[PBEsol, harmonic] Na2SrHgSb2 (space group Pmc21, no. 26), element: Hg: DFT-PBEsol per-axis ⟨u²⟩^(1/2) of Hg at T = 298 K = 0.149 Å